First-principles data

According to PBEsol, harmonic, N6 Ti3 W1 (Cmc21) has a PBEsol frequency of the lowest zone-center optical mode (imaginary given as negative) of -27 cm^-1, a highest Γ-point phonon frequency without LO-TO splitting (PBEsol) of 937 cm^-1, a min ωph(q) over cell-doubling q (PBEsol, < 0 if imaginary) of -48 cm^-1, a PBEsol frequency of the most unstable phonon mode (negative, or 0 if no mode is unstable) of -48 cm^-1 and an ω_max (PBEsol phonons) of 949 cm^-1.